V_N in the a-HfO2/TiN(111) stack (two TiN(111) electrodes, O excess of 5.2 nm⁻²), in the electrode, 3.6 Å from interface 1, coordinated by 6 Ti, 8.6×10¹³ cm⁻² | PBEsol (remark: one site in one model; the oxide holds a little charge at the Fermi level; only its sign was checked against measurements) | shift of the metal/oxide barrier for electrons (positive toward higher effective work function): -0.01 eV